D8₈ Mn5Si3 was studied in r2SCAN+D4, where its energy of formation equals -0.4 eV per atom. Measurements on it find a formation enthalpy of -48 kcal/mol (D88, 298 K).